formula; symmetry; theory; nearest neighbours (Si–S) [Å]; nearest neighbours (Cu–S) [Å]; nearest neighbours (Si–Se) [Å]
monoclinic Cu3S2Se2Si; #5; DFT (r2SCAN); 2.16; 2.26; 2.30